Computed values

With GFN1-xTB (tight binding), we obtain for In3Ga5N8 (space group No. 6) ((001) biaxial strain, ε = +1%) a mean atomic volume of 14.5 Å^3/atom.
Calculations on LaPd2Ge2 (space group No. 139) with GGA-PBE yield a mean atomic volume of 19.8 Å^3/atom.